Within r2SCAN+rVV10, BiNaSe2 [R-3m] is found to have a G of 25 GPa and an E of 63 GPa.

Within r2SCAN+U, Cu3O4Si [Cmme] is found to have a G of 30 GPa and an E of 82 GPa.

La2N3Tc [Immm] (spin-restricted) was studied in r2SCAN meta-GGA, where its G equals 77.6 GPa and its E equals 201 GPa.

Within r2SCAN meta-GGA, Nb8Mn [C2/m] is found to have a G of 39 GPa and an E of 108 GPa.

CaGe2Pt4 [P42/mnm] was studied in r2SCAN meta-GGA, where its G equals 45 GPa and its E equals 125 GPa.

AlKO3Rb2 [C2/m] was studied in r2SCAN meta-GGA, where its G equals 19 GPa and its E equals 49 GPa.

CrN3Sr3 [P63/m] was studied in r2SCAN meta-GGA, where its G equals 33 GPa and its E equals 83 GPa.

AgCl4Li3 [Pmn21] was studied in r2SCAN meta-GGA, where its G equals 7 GPa and its E equals 19 GPa.